Simulation summary

crystal, symmetry, case, theory, remark, result
reaction Ti(N(CH3)2)2Cl2* → Ti(N(CH3)2)Cl2* + N(CH3)2* on Al-terminated γ-TiAl(110) precovered with 7.3 Cl per nm², -, surface cell area 1.37 nm², RPBE//rev-vdW-DF2, "the layer has a lower arrangement that the search missed; the surface itself rearranges; counts from the reactant's rearranged layer; the top may be too high, as its layer is in a higher form than the reactant's; the search may have missed a lower arrangement of the layer; may include a further rebuilding of the surface; the layer is metastable; any barrier to entering the layer is left out", E_TS relative to the gas-phase reactant 3.02 eV
near-interface V_Ga for SiO2 on polar-face Al0.25Ga0.75N, -, "0.8 Å into the Al0.25Ga0.75N from interface 1, the metal face, (0001), of Al0.25Ga0.75N against SiO2, at a site bonded to 3 N + 1 O", HSE06, one site in one model; the defect moves or rebonds away from this site, "total spin magnetization in charge state +4 1 Bohr magnetons; d_min(N–N) across the vacancy, q = +4 1.09 angstrom; maximum on-site spin moment from Hirshfeld partitioning, on N, charge state +4 0.76 Bohr magnetons"
"O-deficient antipolar orthorhombic (Pbca) Hf0.5Zr0.5O2 with 3.12% of the O sites vacant, uncompensated", -, "epitaxially strained to the (111) plane of the polar phase at 0% biaxial strain, in its own lowest-energy orientation, single Hf16Zr16O62 SQS", r2SCAN+rVV10, -, "cell volume per cation 33.22 Å^3; (σ_xx + σ_yy)/2 with z along the plane normal, tensile positive 0.9 GPa"
gaseous Cr(CO)3(CNMe), -, name: tricarbonyl(methyl isocyanide)chromium, ωB97M-V//ωB97X-D3(BJ), not checked against measurements; a ground state's spin is unsure, IP_ad 5.46 eV
α-Al2O3, R-3c, "Cl on O's site next to Hf on Al's site, charge +1, spin 1/2, about C1 symmetry", DD-PBE0 on HSE06 geometries, -, combined contribution of all aluminum atoms to the net spin magnetisation 0.05 electrons; combined contribution of all chlorine atoms to the net spin magnetisation 0.06 electrons; combined contribution of all hafnium atoms to the net spin magnetisation 0.64 electrons; combined contribution of all oxygen atoms to the net spin magnetisation 0.26 electrons
a-SiO2 (4.1 OH/nm²), -, "N atom (in a molecule with no bond to the surface; bonded to H and 2 C; accepting an H bond from O) of intact adsorbed HNEt2, adsorbed at a surface density of 0.69 × 10¹⁴ per cm²", r2SCAN ΔSCF on r2SCAN+rVV10 geometries, "its lab check passed, but had no case like this; one small patch, and a learned potential made the glass; the surface is metastable, as it has a lower form; at best metastable, as a reacted form is lower", BE(N 1s) relative to E_vac of the surface prior to adsorption (single-line experimental calibration) 405.09 eV
SiH2I2 adsorbed on the PF3-precovered Si-terminated NiSi2(111) surface (1.7 PF3/nm²), -, surface cell area 1.15 nm², rev-vdW-DF2, this method missed its lab check on clean surfaces; an adsorbed state may be short-lived, adsorption energy (negative values indicate binding) -0.60 eV; weakening of adsorption relative to the clean surface (positive if weaker) -0.05 eV
"NiAl film grown by thermal ALD from sequential Ni(CO)4 and AlH(CH3)2 exposures, in that order, on Al/Ni-terminated NiAl(110)", -, "doses: 10 Pa for 2 s then 100 Pa for 10 s, with 5 s purges", a mean-field microkinetic model on optB88-vdW//rev-vdW-DF2 (worse than guessing on published processes), "this model missed its lab check; growth from the precursor alone may be false; the model has no sink for the precursor's carbon, so any that stays limits growth; saturation is unsure, as dense layers rebuild the surface; unlimited, CVD-like growth from an endless supply of gas, off the film's composition, with solid C favoured", net growth per cycle of nickel at a deposition temperature of 100 °C 19 atoms/nm²; net growth per cycle of aluminum at a deposition temperature of 300 °C 23 atoms/nm²; net growth per cycle of nickel at a deposition temperature of 300 °C 14000 atoms/nm²; net growth per cycle of aluminum at a deposition temperature of 400 °C 1600 atoms/nm²; net growth per cycle of nickel at a deposition temperature of 400 °C 19000 atoms/nm²
α-Ga2O3, -, "point defect K_{Ga}, μ_i = μ_i(pure element) for every species", HSE06, not checked against measurements, midgap formation energy 6.55 eV; thermodynamically stable charge state at E_F = E_VBM + E_g/2 -2 e; ΔE_f(q = +1) with the Fermi energy at the VBM 6.63 eV; ΔE_f(q = 0) with the Fermi energy at the VBM 7.73 eV; ΔE_f(q = -1) with the Fermi energy at the VBM 9.23 eV; ΔE_f(q = -2) with the Fermi energy at the VBM 11.19 eV
the reaction Ru(Cp)* → Ru* + (Cp)* on Ru(10-15), -, -, harmonic transition-state theory on rev-vdW-DF2, "this method missed its lab check on barriers; an adsorbate's ring lies on the surface, and has nearly left its metal", log10 of the forward rate constant in s⁻¹ at 200 °C 2.7; log10 of the forward rate constant in s⁻¹ at 300 °C 4.6; log10 of the forward rate constant in s⁻¹ at 400 °C 5.9
gas-phase ligand exchange between MoO2Br2 and In(CH3)3 to form MoO2(CH3)Br and In(CH3)2Br, -, -, ωB97X-D3(BJ), -, reacting Mo-Br bond length in reactant 1 2.38 angstrom; Mayer bond order of the first reactant's reacting molybdenum–bromine bond 1.03; atomic charge of Mo in the first reactant from Hirshfeld population analysis 0.83 e; r(In-C) for the reacting bond of reactant 2 2.15 angstrom; Mayer bond order of the reacting In-C bond in the second reactant 1.03; Hirshfeld partial charge on the In atom of the second reactant 0.60 e
cubic Y2O3, -, "Ca_{Y}–Hf_{Y} pair, charge +1, spin 1/2, on the Y site with 6 O at a mean 2.28 Å and the Y site with 6 O at a mean 2.28 Å, about C1 symmetry, nucleus: O with 3 Y at 2.30 to 2.53 Å and 1 Ca at 2.51 Å, with the most spin", r2SCAN on HSE06 geometries, -, ¹⁷O quadrupolar coupling constant C_Q -11.8 MHz; Voronoi atomic spin population ρ 0.640 electrons
"step SiHCl3* → SiCl3* + H* on Cp-precovered CoSi(100) (Co/Si termination, 1.9 Cp nm⁻²)", -, surface cell area 1.56 nm², rev-vdW-DF2, this method missed its lab check on clean surfaces' barriers; any barrier to entering the layer is left out, E_TS relative to the gas-phase reactant -0.23 eV
BN, F-43m, "H on N's site, neutral, H relaxed off the site", r2SCAN, -, "distance r(H–B) to the nearest B (counting atoms neighbouring H or its initial position) 1.11 angstrom; H–B bond-stretching force constant (closest B atom among the neighbours of H and of its original site) 29.8 eV/Å²; length of each of the 2nd through 4th shortest H–B contacts, counting neighbors of H and of its unrelaxed position 1.97 angstrom; stretching constant k(H–B) for the 2nd–4th nearest B among atoms neighboring H or its starting site 1.1 eV/Å²"
amorphous HfO2 on an amorphous In2O3 substrate, -, O atom (bonded to 2 In at 2.06 to 2.10 Å and 1 Hf at 2.17 Å; 4.1 Å from the defect's centre; 1.4 Å into the amorphous In2O3 from the interface) at Al on In's site with added H (charge +1; 1.0 Å into the amorphous HfO2 from the interface) in a stack, PBEsol ΔSCF on HSE06 geometries, atoms' shifts narrowly missed their lab check; one small model of the interface, "O 1s chemical shift from the average binding energy in the bulk-like region of the amorphous In2O3 in the absence of the defect 0.01 eV; O 1s ΔBE (initial-state part, ref. mean BE inside a-In2O3 without the defect) -0.12 eV; final-state shift ΔE_FS(O 1s) vs. the mean line inside a-In2O3 without the defect 0.13 eV"
As on Ga's site with added H near the interface of Al2O3 on cation-terminated In0.5Ga0.5As(001), -, "0.6 Å into the In0.5Ga0.5As from interface 1, the upper cation-terminated (001) face of In0.5Ga0.5As against Al2O3", HSE06, one site in one model; not checked against measurements, energy required to remove the H atom to a free neutral atom at fixed defect charge -1 2.57 eV